Computed values

crystal & symmetry & case & method & lattice thermal conductivity within one 100 nm grain (a) [W/(m K)] & lattice thermal conductivity within one 100 nm grain (b) [W/(m K)] & lattice thermal conductivity within one 100 nm grain (c) [W/(m K)] \\
\hline
Na2HfCl6 & R-3 & at 300 K & r²SCAN+rVV10 & 1.2 & 1.2 & 0.41 \\
hexagonal Ag1 Ge1 La3 Te7 & P6$_{3}$, hexagonal & absolute temperature 300 K & r²SCAN+rVV10 & 0.72 & 0.72 & 0.89 \\
monoclinic TiSe$_{3}$ (titanium triselenide) & P2$_{1}$/m, monoclinic & absolute temperature 300 K & r²SCAN+rVV10 & 2.3 & 5.3 & 0.46 \\
trigonal As2 Be2 Ca1 & P$\bar{3}$m1, trigonal & absolute temperature 300 K & r²SCAN & 20 & 20 & 9.5 \\
tetragonal Bi1 Hf2 In1 Ni2 & I$\bar{4}$2d, tetragonal & absolute temperature 600 K & r²SCAN & 4.4 & 4.4 & 3.9 \\
orthorhombic MgMnSiO$_{4}$ (magnesium manganese silicate) & Pnma, orthorhombic & absolute temperature 600 K & r²SCAN+U & 1.7 & 3.3 & 3.5 \\
orthorhombic Cr2 O5 Ti1 & Cmcm, orthorhombic & absolute temperature 300 K & r²SCAN+U & 15 & 13 & 15 \\
arsenopyrite-type rhodium diphosphide & P2$_{1}$/c, monoclinic & absolute temperature 600 K & r²SCAN & 10 & 12 & 12 \\